cubic ordered CdTe0.25S0.75 (P-43m, #215) was studied in r²SCAN, for its lowest face, where its surface energy equals 0.36 J/m².
Within r²SCAN+rVV10 with HSE06 band edges, a W0.25Mo0.75Te2/PtSeS van der Waals heterostructure is found to have an electron barrier from the lower sheet into the upper of 0.783 eV.